formula, space group, method, onset of direct absorption at 1 per μm [eV], calculated onset above band gap [eV], onset of direct absorption at 10 per μm [eV], direct absorption at 589 nm [per μm], efficiency of an ideal solar cell 0.5 μm thick by direct absorption [%]
C11H14ClNO, "P-1, #2", r2SCAN+rVV10 shifted to the HSE06 gap, 4.72, 0.17, 4.74, 0.00, 0.0